{"formula": "cubic V3Si", "case": "under uniaxial strain of -0.8% in the [111] direction", "xc": "HSE", "D(E) averaged from about 0.2 eV below to about 0.2 eV above EF [states/eV per atom]": 1.079, "elastic strain energy [meV per atom]": 0.709, "σ_uniaxial (tensile > 0) [GPa]": -1.016}
{"formula": "LaYSbTe", "sg": "R3m, No. 160", "xc": "MS1", "D(E) averaged from about 0.2 eV below to about 0.2 eV above EF [states/eV per atom]": 0.408, "⟨vF⟩ [10⁵ m/s]": 6.422}
{"formula": "ordered In0.75Ga0.25", "sg": "Pm-3m, No. 221", "xc": "r²SCAN+D3(BJ)-ATM", "remark": "doubtful: the k-mesh, or the interpolation on it, may be too coarse", "D(E) averaged from about 0.2 eV below to about 0.2 eV above EF [states/eV per atom]": 0.509, "⟨vF⟩ [10⁵ m/s]": 11.74}
{"formula": "Y2RuSi", "sg": "Amm2", "xc": "GGA-PBEsol", "D(E) averaged from about 0.2 eV below to about 0.2 eV above EF [states/eV per atom]": 0.622, "⟨vF⟩ [10⁵ m/s]": 3.010, "isotropic shear modulus μ (Hill approximation) [GPa]": 33.05, "Young's modulus E in the Hill approximation [GPa]": 88.48, "orientationally averaged unscreened plasma frequency [eV]": 2.952, "ρ × λ (directional average) [10⁻¹⁶ Ω m²]": 20.48}
{"formula": "HfSeTe", "sg": "P3m1, No. 156", "case": "pressurized to 1.5 GPa", "xc": "rMS-RPBEl", "D(E) averaged from about 0.2 eV below to about 0.2 eV above EF [states/eV per atom]": 0.180, "⟨vF⟩ [10⁵ m/s]": 3.618}
{"formula": "Ga3In2N4Sb", "sg": "Cm, No. 8", "xc": "r²SCAN", "D(E) averaged from about 0.2 eV below to about 0.2 eV above EF [states/eV per atom]": 0.090}
{"formula": "ZrWMo2", "sg": "Fm-3m", "xc": "r²SCAN", "D(E) averaged from about 0.2 eV below to about 0.2 eV above EF [states/eV per atom]": 0.760, "⟨vF⟩ [10⁵ m/s]": 6.379, "orientationally averaged unscreened plasma frequency [eV]": 7.741, "ρ × λ (directional average) [10⁻¹⁶ Ω m²]": 6.572}
{"formula": "WPtAu", "sg": "I4mm", "xc": "r²SCAN", "D(E) averaged from about 0.2 eV below to about 0.2 eV above EF [states/eV per atom]": 0.488, "⟨vF⟩ [10⁵ m/s]": 5.946, "orientationally averaged unscreened plasma frequency [eV]": 5.783, "basal-plane Drude plasma energy ħω_p [eV]": 6.144, "ρ × λ (directional average) [10⁻¹⁶ Ω m²]": 10.15, "ρλ perpendicular to the c-axis [10⁻¹⁶ Ω m²]": 9.026}